When hexagonal Hf5Sb4 in P6_3/mcm is calculated with r2SCAN, the calculated band gap is 0.00 eV.
We ran HSE06+D3 on wurtzite beryllium telluride in P6_3mc and found that its magnetic moment is 0.00 μB/atom.
When NaSH in P21/m is calculated with r2SCAN, the bulk modulus is 23 GPa.
We ran Boltzmann equation in r2SCAN+rVV10 on Li2MgSiS4 in Pmn21 and found that its share of the lattice thermal conductivity that is tunnelling between modes at 300 K by the Boltzmann equation in r2SCAN is 1.54 %, its ratio of the best direction's lattice thermal conductivity to the worst's at 300 K by the Boltzmann equation in r2SCAN is 1.85, its lattice thermal conductivity in its worst direction at 300 K by the Boltzmann equation in r2SCAN is 6.34 W/(m K), its mean width of the phonons, as a share of their frequency, at 300 K by the Boltzmann equation in r2SCAN is 0.97 % and its mean lattice thermal conductivity at 300 K by the Boltzmann equation in r2SCAN is 9.90 W/(m K).
We ran r2SCAN on tetragonal SmNi2Ge2 (103) in I4/mmm (NM calculation) and found that its work function is 4.12 eV.
When triclinic Lu(SeO3)F in P-1 is calculated with r2SCAN, the bulk modulus is 41 GPa.
We ran HSE06 on Li4TiO4 in Cmcm (temperature: 300) and found that its lattice thermal conductivity along c at 300 K by the Boltzmann equation in HSE06 is 10.75 W/(m K).
When triclinic Ga27As25N2 in P1 is calculated with r2SCAN, the static dielectric constant is 14.7.